DFT results

| Formula | Space group | System | Theory | Remark | Formation energy [eV] |
|---|---|---|---|---|---|
| ZrW<sub>2</sub> | I4<sub>1</sub>/amd | neutral Zr vacancy defect (VZr), W-rich chemical potentials, 24 atoms per supercell, biaxial ε<sub>∥</sub> = -2.4% in (001) | PET-OMat-S (machine-learned potential) | - | 4.88 |
| gamma-GaSe | R3m | neutral Ga vacancy (site 2 of 2), 28-atom cell, Se-rich | LDA | doubtful: it includes the strain energy of another functional's geometry | 1.89 |
| La<sub>2</sub>FeAlO<sub>6</sub> | R-3 | neutral Fe antisite on the La site (FeLa), 40-atom supercell, referenced to the pure elements | PBEsol | not the ground state; doubtful: it includes the strain energy of another functional's geometry | 10.18 |
| Ti<sub>2</sub>CoNiSi<sub>2</sub> | Pmn2<sub>1</sub> | neutral Si vacancy defect (VSi) (next to 1 Co, 3 Ni and 5 Ti), 24-atom supercell, referenced to the pure elements | PBEsol | doubtful: it includes the strain energy of another functional's geometry | 3.99 |